Calculated properties

| Crystal | Symmetry | Functional | Formation energy [eV/atom] |
|---|---|---|---|
| InZr3C4 | No. 221 | r2SCAN | -0.29 |
| Al2GaTe3 | No. 12 | r²SCAN+D4 | -0.45 |
| PbHg2SiP4 | No. 82 | r2SCAN | 0.03 |
| MnInAlS4 | I-4 | r2SCAN | -1.04 |
| Y8C3N | No. 166 | PBEsol | -0.56 |
| Ag3SbTe3 | No. 161 | r²SCAN+rVV10 | -0.05 |
| Cu2Gd | No. 74 | r2SCAN | -0.20 |
| Sc3SbTe2 | No. 71 | r2SCAN | -1.25 |